Computed values

Within DFT-r2SCAN, Ca diffusion along the Σ5 (210)[001] symmetric tilt grain boundary in fcc Rh (remark: this method missed its lab check) is found to have a segregation energy from its most stable site in bulk Rh (negative if bound) of -1.93 eV.

Within RPBE, Ga diffusion along the coincidence interface between Rh (111) and the Al-terminated (0001) face of α-Al2O3 (periodic interface cell with 3:1 surface cells, 30° between the lattices, Al2O3 strain -2.2% × -2.2%) (remark: the same calculation in r2SCAN missed its lab check; an idealized interface; the cell's two interfaces act on each other across the thin layer) is found to have a segregation energy from its most stable site in bulk Rh (negative if bound) of -0.29 eV.

Zr diffusion along the coincidence interface of Rh(111) with Ti-terminated TiN(111) (matched at 16:13 surface cells, rotated by 13.9°, TiN strained by -0.4% and -0.4%) was studied in DFT-PBEsol (remark: the same calculation in r2SCAN missed its lab check; an idealized interface; metastable, as the host can rebuild around the defect), where its segregation energy from its most stable site in bulk Rh (negative if bound) equals -0.02 eV.

Cu diffusion along the coincidence interface of Rh(111) with β-Si3N4(0001) (periodic interface cell with 25:3 surface cells, 30° between the lattices, Si3N4 strain 2% × 2%) was studied in DFT-PBEsol (remark: the same calculation in r2SCAN missed its lab check; an idealized interface), where its segregation energy from its most stable site in bulk Rh (negative if bound) equals -0.58 eV.